Calculated properties

1. zincite (zinc oxide), Sn–Sn defect pair (Sn_Zn–Sn_Zn): HSE06 (remark: Sn_Zn–Sn_Zn(+4) may not be converged) transition level above valence band (+4/+2) 1.51 eV, transition level below conduction band (+4/+2) 1.02 eV
2. sodium lutetium sulfide (NaLuS2) [#166], substitutional Ni on the Lu site (Ni_Lu): DD-RSH-CAM transition level above valence band (0/-1) 0.49 eV, transition level below conduction band (0/-1) 3.52 eV
3. sapphire (alumina), Ga–vacancy defect pair (Ga_Al–v_O): HSE06 transition level above valence band (+2/0) 3.23 eV, transition level below conduction band (+2/0) 4.88 eV, transition level above valence band (0/-1) 7.17 eV, transition level below conduction band (0/-1) 0.94 eV, transition level above valence band (-1/-2) 7.32 eV, transition level below conduction band (-1/-2) 0.78 eV
4. Ag4CdSi2S7 [#9], Cd antisite on the Ag site (Cd_Ag), Wyckoff position 4a (0.07, 0.29, 0.36): r2SCAN with HSE06 band edges transition level above valence band (+1/0) 2.34 eV, transition level below conduction band (+1/0) 0.04 eV